{"formula": "Sn₃PtSr", "sg": "No. 107", "case": "(213) surface plane", "xc": "DFT (r2SCAN)", "surface energy [J/m2]": 0.67}
{"formula": "GaAuSm", "sg": "No. 62", "case": "(101) surface plane", "xc": "DFT (r2SCAN)", "surface energy [J/m2]": 1.02}
{"formula": "Sc₅Se₆", "sg": "No. 12", "case": "(010) surface plane", "xc": "DFT (r2SCAN)", "surface energy [J/m2]": 0.45}
{"formula": "MgGa2SiN4", "sg": "Pmn21", "case": "(230) surface", "xc": "r²SCAN+rVV10", "surface energy [J/m2]": 2.13}
{"formula": "thiospinel Ti₂CuS₄", "sg": "No. 227", "case": "(100) surface plane", "xc": "DFT (r2SCAN)", "surface energy [J/m2]": 0.55}
{"formula": "AlCdSbS", "sg": "No. 160", "case": "(11-20) surface plane", "xc": "DFT (r2SCAN)", "surface energy [J/m2]": 0.47}
{"formula": "CoSrBaN₂", "sg": "No. 12", "case": "(100) surface plane", "xc": "DFT (r2SCAN)", "surface energy [J/m2]": 0.48}
{"formula": "HgNa₂S₂", "sg": "No. 61", "case": "(021) surface plane", "xc": "r²SCAN+rVV10", "surface energy [J/m2]": 0.42}
{"formula": "LuAG (Al₅Lu₃O₁₂)", "case": "(110) surface plane", "xc": "DFT (r2SCAN)", "surface energy [J/m2]": 2.40}
{"formula": "cementite (Fe₃C)", "sg": "No. 62", "case": "(101) surface plane", "xc": "DFT (r2SCAN)", "surface energy [J/m2]": 2.30}
{"formula": "Ho3Cd8", "sg": "R-3m", "case": "(11-20) surface", "xc": "DFT (r2SCAN)", "surface energy [J/m2]": 1.02}
{"formula": "ordered Mg₀.₈Cd₀.₂S", "sg": "No. 160", "case": "(11-20) surface plane", "xc": "DFT (r2SCAN)", "surface energy [J/m2]": 0.62}
{"formula": "RuTiO₄", "sg": "No. 65", "case": "(010) surface plane", "xc": "DFT (r2SCAN)", "surface energy [J/m2]": 0.88}
{"formula": "CoFe₇", "sg": "No. 229", "case": "(321) surface plane", "xc": "DFT (r2SCAN)", "surface energy [J/m2]": 2.70}
{"formula": "ordered ScMg₀.₅Zn₁.₅", "sg": "No. 123", "case": "(103) surface plane", "xc": "DFT (r2SCAN)", "surface energy [J/m2]": 1.26}
{"formula": "In₂HgGeAs₄", "sg": "No. 121", "case": "(001) surface plane", "xc": "r²SCAN+rVV10", "surface energy [J/m2]": 0.74}
{"formula": "Al₂Sc₆N", "sg": "No. 225", "case": "(110) surface plane", "xc": "DFT (r2SCAN)", "surface energy [J/m2]": 1.57}
{"formula": "chalcopyrite CdGeP₂", "case": "(116) surface plane", "xc": "r²SCAN+rVV10", "surface energy [J/m2]": 0.92}
{"formula": "ordered MgSe₀.₅S₀.₅", "sg": "No. 33", "case": "(320) surface plane", "xc": "DFT (r2SCAN)", "surface energy [J/m2]": 0.57}
{"formula": "C-type GaP₃O₉", "case": "(130) surface plane", "xc": "DFT (r2SCAN)", "remark": "perhaps lowered by a distortion", "surface energy [J/m2]": 1.25}
{"formula": "Pb₃Sr₇N₂", "sg": "No. 53", "case": "(011) surface plane", "xc": "DFT (r2SCAN)", "remark": "perhaps lowered by a distortion", "surface energy [J/m2]": 0.73}
{"formula": "IrCs₄O₅", "sg": "No. 79", "case": "(112) surface plane", "xc": "DFT (r2SCAN)", "remark": "may be polar", "surface energy [J/m2]": 0.28}
{"formula": "RhFe₃", "sg": "No. 123", "case": "(110) surface plane", "xc": "DFT (r2SCAN)", "surface energy [J/m2]": 2.57}
{"formula": "Pd₄SrSi₂", "sg": "No. 65", "case": "(110) surface plane", "xc": "DFT (r2SCAN)", "surface energy [J/m2]": 1.29}
{"formula": "Sr3W2O9", "sg": "C2/c", "case": "(10-2) surface", "xc": "DFT (r2SCAN)", "surface energy [J/m2]": 0.65}
{"formula": "In₃SbS₆", "sg": "No. 11", "case": "(100) surface plane", "xc": "r²SCAN+rVV10", "surface energy [J/m2]": 0.33}
{"formula": "InLiS₂", "sg": "No. 33", "case": "(120) surface plane", "xc": "r²SCAN+rVV10", "surface energy [J/m2]": 0.64}
{"formula": "CuSiAsS", "sg": "R3m", "case": "(0001) surface", "xc": "DFT (r2SCAN)", "remark": "may be polar", "surface energy [J/m2]": 0.45}
{"formula": "ordered Sn₀.₅Ge₀.₂₅Si₀.₂₅", "sg": "No. 122", "case": "(101) surface plane", "xc": "DFT (r2SCAN)", "surface energy [J/m2]": 0.94}
{"formula": "PdK₂F₄", "sg": "No. 12", "case": "(100) surface plane", "xc": "r²SCAN+rVV10", "surface energy [J/m2]": 0.34}
{"formula": "ZnCdMg₂S₄", "sg": "No. 121", "case": "(102) surface plane", "xc": "DFT (r2SCAN)", "surface energy [J/m2]": 0.59}
{"formula": "ZnK₂Si₂O₆", "sg": "No. 20", "case": "(111) surface plane", "xc": "DFT (r2SCAN)", "surface energy [J/m2]": 0.80}